amorphous In-Zn oxide (In:Zn = 1:3), O atom (bonded to 3 In and 1 Zn; 3.52 Å from the defect) at an O vacancy (charge +2; the missing O was bonded to 1 In and 3 Zn; nearest metals Zn at 2.1 Å, In at 2.2 Å, Zn at 2.3 Å, Zn at 2.4 Å and In at 3.4 Å) by HSE06 on r2SCAN geometries (remark: such values missed their lab check; a learned potential made the glass; includes a lasting rearrangement of the glass) -> C_Q (e²qQ/h) of ¹⁷O 2.67 MHz
the gas-phase silylation CoCp2 + SiH4 → Co(SiH3)Cp + CpH by transition-state theory with Eckart tunneling on PBE0-D3(BJ)//ωB97X-D3(BJ) (remark: not checked against measurements; part of the path wasn't followed, so the barrier may be higher; needs a change of spin, so may be far slower) -> log10 of the high-pressure limiting rate coefficient in cm³ molecule⁻¹ s⁻¹ for the doublet channel at 100 °C -28.5, log10 of the high-pressure limiting rate coefficient in cm³ molecule⁻¹ s⁻¹ for the doublet channel at 200 °C -25.2, log10 of the high-pressure limiting rate coefficient in cm³ molecule⁻¹ s⁻¹ for the doublet channel at 300 °C -23.0, log10 of the high-pressure limiting rate coefficient in cm³ molecule⁻¹ s⁻¹ for the doublet channel at 400 °C -21.4
gas-phase reaction V(iBu)4 → V(iBu)3 + iBu by a collision-limit estimate on r2SCAN-D4//PBE0-D3(BJ) (remark: not checked against measurements) -> upper bound on log10(k∞/s⁻¹) at 200 °C 0.2, upper bound on log10(k∞/s⁻¹) at 300 °C 3.7, upper bound on log10(k∞/s⁻¹) at 400 °C 6.2
clean RuAl(110), C atom (in C10H9Co2O4; bonded to O and Co, and to 2 Ru and Al of the surface) of reacted dicobalt hexacarbonyl tert-butylacetylene (split into C10H9Co2O4 (on Al and Ru), 2 × CO (on Ru) and H (on Ru)), coverage 1.00 per nm² by r2SCAN ΔSCF on r2SCAN+rVV10 geometries (remark: not checked against measurements; other products may be lower) -> core-level C 1s binding-energy shift (relative to C bonded to O and Co in gaseous CCTBA, after adding the adsorbate-free surface's work function) -3.24 eV, initial-state part of the C 1s shift (relative to C bonded to O and Co in gaseous CCTBA, after adding the adsorbate-free surface's work function) -0.23 eV, final-state (screening) part of the C 1s shift (relative to C bonded to O and Co in gaseous CCTBA, after adding the adsorbate-free surface's work function) -3.01 eV
amorphous indium gallium zinc oxide with an atomic ratio of In:Ga:Zn = 1:2:1, O atom (neighbours Ga at 1.86 Å (which has 5 O), In at 2.08 Å (5 O), In at 2.08 Å (5 O)), defect-free, quenched sample 2 by LAK ΔSCF on r2SCAN geometries (remark: not checked against measurements; a learned potential made the glass) -> O 1s core-level shift (CLS) from the mean O binding energy in the pristine film -0.40 eV
the reaction NH* → H* + N* on Si-terminated TiSi(210) (axes b < c < a) by harmonic transition-state theory on RPBE//rev-vdW-DF2 -> log₁₀ of the forward rate constant k_f (s⁻¹) at 200 °C -1.7, log₁₀ of the forward rate constant k_f (s⁻¹) at 300 °C 0.9, log₁₀ of the forward rate constant k_f (s⁻¹) at 400 °C 2.8, lg(k_rev/s⁻¹) at 300 °C, site-normalised, unit coverages 3.7
α-PbO2-type TiO2 with 1 Zn and 1 W both substituting for Ti per 8 formula units, lowest arrangement found, stress-free, space group C2 by r2SCAN+rVV10 (remark: not checked against measurements; the α-PbO2-type cell's phonons weren't tested) -> length of the shortest cell axis 4.557 angstrom, intermediate unit-cell length 4.913 angstrom, longest cell parameter 5.556 angstrom, V/f.u. 31.10 Å³, maximum displacement from an ideal lattice site 0.15 angstrom
tetragonal PbTiO3 (space group P4mm), interstitial Co by r2SCAN with HSE06 band edges (remark: a lower state may be missing; such peaks were too low in GaN) -> emission peak energy for radiative hole capture in charge state +1 1.06 eV
aqueous cleavage of the Si-Si bond of SiH-Si across the dimer of a nine-atom cage cut from Si(100) and capped with H (a cluster model of silicon) by F⁻, 3 further explicit waters, etchant at 1 mol/L, associative path by PBE0-D3(BJ)/SMD//B3LYP-D4 (remark: this method missed its lab check) -> product-complex free energy at 25 °C, referenced to the free reactants 4.5 kJ/mol
amorphous hydrogenated silicon carbonitride (a-SiCN:H) containing 39 at.% hydrogen (Si36N22C28H54 model), reaction Si-N + HF → Si-F + H-N of one molecule with one Si-N bond, at one 1.77 Å bond picked as typical, with the attacked Si bonded to 1 N and 3 C, and the leaving N to 3 Si at angles of 113° and 119° to the bond by r2SCAN+rVV10 (remark: barely checked against measurements; the glass is a bond-switching model; probably about 0.2 eV too low, to judge by coupled cluster on molecules; the highest of 2 saddles) -> transition-state energy relative to the gas-phase molecule and pristine glass 0.85 eV, energy barrier relative to the most stable pre-reaction complex at the bond 1.45 eV
bare AlN(10-10), Al atom (bonded to 3 Cl, and to 2 N and Al of the surface) of intact adsorbed AlCl3, coverage 1.08 per nm² by PBEsol ΔSCF on r2SCAN+rVV10 geometries (remark: its lab check passed, but had no case like this; at best metastable, as a reacted form is lower) -> XPS chemical shift of Al 2p3/2 from the substrate component 2.52 eV
low-density amorphous structure of InGaZnO4 at 5.53 grams per cubic centimetre, Ga atom (bonded to 4 O at 1.76 to 1.90 Å), defect-free, quenched sample 5 by DFT (r2SCAN) (remark: such values missed their lab check; a learned potential made the glass) -> ⁷¹Ga QCC (C_Q) -26.6 MHz, quadrupole asymmetry parameter η 0.16
cubic O3SrTi (space group Pm-3m), interstitial Cu atom (Cu_i) by r2SCAN with HSE06 band edges (remark: a lower state may be missing; less sure for a partly filled d or f shell; the host's gap is unsure) -> charge-state transition level (3+/2+) referenced to the VBM 1.24 eV, charge-state transition level (3+/2+) under the CBM 2.09 eV, charge-state transition level (2+/+) referenced to the VBM 2.27 eV, charge-state transition level (2+/+) under the CBM 1.06 eV
single Sb atom on freestanding 1T-SnS2 monolayer with two S vacancies at nearest sites on opposite faces by rev-vdW-DF2 on r2SCAN+rVV10 geometries (remark: not checked against measurements) -> ΔE‡ for passage through the sheet, relative to the landing site 1.92 eV, E_b for penetration through the sheet, from the most stable site 1.94 eV
dissociative electron attachment to gas-phase SnH3F yielding SnH2F⁻ + H by r2SCAN-D4//ωB97X-D3(BJ) (remark: not checked against measurements) -> thermodynamic threshold (T = 0 K) 0.77 eV
the reaction CoCl* → Co* + Cl* on Si-terminated CoSi2(111) precovered with 16.1 Si per nm², 1.12 nm² cell by RPBE//rev-vdW-DF2 (remark: this method puts whole depositions too far uphill) -> reaction energy E_rxn, non-interacting separate adsorbates 0.04 eV
N on O's site in amorphous In-Ga-Zn oxide (In:Ga:Zn = 4:1:1), at an O site originally bonded to Ga at 1.98 Å, Zn at 2.05 Å, In at 2.11 Å, In at 2.21 Å by HSE06 (relaxed in HSE06) (remark: a learned potential made the glass; not checked against measurements, and a related check on crystals missed; one site in one model; may include the glass's own relaxation; includes a lasting rearrangement of the glass) -> effective correlation energy U -0.95 eV
BN (space group F-43m), vacancy of B next to interstitial H, in its lowest form at each charge by hybrid DFT (HSE06) (remark: it may have changed its form; not checked against measurements) -> formation energy relative to the unstrained crystal at -2% biaxial strain in the (001) plane, most stable orientation, defect charge -1, Fermi energy at the valence band edge -52 meV
rearranged form of fluorinated monoclinic ZrO2(-111), with F, after replacing 2.3 O per nm² by 2 F each, reaction O(surface) + F2(g) → 2 F(surface) + 1/2 O2(g), 1.33 nm² cell by HSE06//r2SCAN+rVV10 (remark: not checked against measurements; a rebuilt layer, which a real surface needn't reach) -> coverage-averaged reaction energy, 0 → this coverage -4.45 eV
reaction of HCl with In(OH)2(PH2)(H2O) in water to give PH3 and InCl(OH)2(H2O), undissociated molecules at 1 mol/L in pure water, no explicit solvent by DLPNO-CCSD(T)/CBS//B3LYP-D4 plus ωB97M-V/SMD solvation (remark: checked against only a few measurements) -> reaction Gibbs energy Δ_rG at 25 °C -66.4 kJ/mol
vapor-phase elimination of atomic H from SiH3O to give Si(O)H2, parent molecule: siloxy radical by CCSD(T)//ωB97X-D3(BJ) (remark: not checked against measurements) -> bond dissociation energy (BDE) at 0 K 1.20 eV
gaseous AlO2, name: aluminium dioxide by ωB97X-D3(BJ) -> shortest centre–ligand Al–O bond distance 1.593 angstrom, center-to-ligand d_max(Al–O) 1.731 angstrom, angle subtended at Al by two O atoms 180 deg
Si(111), with one H on each top Si atom, etch step (*Si)GeF3 + HF(g) + H2O(g) → *SiH + GeF4(g) + H2O(g) (HF breaking the last Ge-Si back bond, with H2O as the proton's relay), 1.15 nm² cell by ωB97M-V//r2SCAN+rVV10 with a CCSD(T) cluster correction (remark: r2SCAN+rVV10 missed its lab check on barriers) -> E(TS) − E(adsorbed state) 2.35 eV, apparent activation barrier relative to the separated reactants 1.49 eV, activation energy of the reverse reaction, measured from the adsorbed products 1.78 eV
interstitial C at the coincidence interface of Pnma NiSi(010) with two sheets of graphene, one solute atom per 1.13 nm², matched at 4:21 surface cells, rotated by 12.6°, graphene strained by 2.4% and 1% by r2SCAN+rVV10 (remark: the same calculation in r2SCAN missed its lab check; an idealized interface, with no sites tried inside the graphene) -> Rice-Wang strengthening energy per solute atom (negative if embrittling) with the solute on the graphene fracture surface 5.88 eV, change in the work of separation per area (solute on the graphene fracture surface) 0.83 J/m²